First-principles data

[r²SCAN] BaSnTeO6 (P312): m_e* in the ab plane = 0.43 m0, electron m* (∥ c) = 0.61 m0
[r²SCAN+U] LiFeWO4Cl (P21/m): mean combined spin moment of each Fe atom and the polarization it induces = 4 μ_B